Simulation summary

Q: What does r2SCAN+SOC give for NPbScTi in #186 (remark: doubtful)?
A: The energy relative to the P-3m1 order with 0% unlike pairs is 14.31 meV/atom.